Calculated properties

Task: estimate the r2SCAN+U result for K2MnF5 in C2/c.
Answer: mean atomic spin moment of manganese including its induced spin density 4 μB

Q: What does r2SCAN give for monoclinic MnMg3S4 in P2/c, No. 13?
A: The mean atomic spin moment of manganese including its induced spin density is 5 μB.

Q: What does r2SCAN give for trigonal RuRhCaO6 in P-31c, No. 163?
A: The mean atomic spin moment of rhodium including its induced spin density is 1.08 μB and the mean atomic spin moment of ruthenium including its induced spin density is 2.03 μB.

Task: estimate the r2SCAN result for triclinic RhPtF6 in P-1, No. 2.
Answer: mean atomic spin moment of platinum including its induced spin density 1 μB